DFT results

PET-OMat-S (machine-learned potential) run on Au5Bi (R32) finished: shear modulus (VRH average) = 20.11 GPa, isotropic Young's modulus in the Voigt–Reuss–Hill (VRH) scheme = 56.89 GPa, C11 = 127.2 GPa, C12 = 93.08 GPa, C13 = 104.7 GPa, C33 = 148.6 GPa
r²SCAN+D4 run on Bi3InS3Se3 (R3m), (001) in-plane biaxial strain of +2% finished: calculated direct gap E_g,dir = 0.584 eV